When the francium sodium lithium telluride Fr<sub>2</sub>NaLiTe<sub>2</sub> [#115] is calculated with r²SCAN, the enthalpy of mixing ΔH<sub>mix</sub> from the P4/nmm end members FrNaTe and FrLiTe is 15.68 meV atom⁻¹.